First-principles data

TaNbB4 in Pmmm, orthorhombic was studied in GGA-PBEsol, where its energy relative to the P6/mmm order equals -0.259 meV/atom.

YSiGe in P-6m2, hexagonal (P-6m2 order with 33% unlike pairs) was studied in GGA-PBEsol, where its energy relative to the P6/mmm order equals -0.779 meV/atom.